Simulation summary

initially clean Al(100) after adsorption of 0.8 N atoms per nm², periodic surface cell, 1.27 nm² in area
functional: r²SCAN+rVV10
remark: a rebuilt layer, which a real surface needn't reach; from a provisional projection
mean N-Al ICOHP (added N bonded to 4 Al, with at least one of those over 0.6 Å above it): -5.21 eV
mean N-Al bond order ICOBI (added N bonded to 4 Al, with at least one of those over 0.6 Å above it): 0.57